## V_Si near the interface of SiO2 on a strain-relaxed Si0.75Ge0.25(001) substrate, in the Si0.75Ge0.25, 3.8 Å away from interface 1, site bonded to 1 germanium and 3 silicon atoms
r2SCAN results
remark: one site in one model; shallow levels aren't counted; includes a wider rearrangement of the stack; the defect moves or rebonds away from this site
stable charge state for EF from EV to EC in Si0.75Ge0.25: 0.00 e

## O vacancy with added S near the interface of HfO2/SiO2 on Si0.75Ge0.25(001) strained to Si, 0.1 Å from SiO2/Si0.75Ge0.25 interface 1 on the upper (001) face of Si0.75Ge0.25, within the amorphous SiO2
HISS results
remark: one site in one model; shallow levels aren't counted
stable charge state for EF from EV to EC in Si0.75Ge0.25: 0.00 e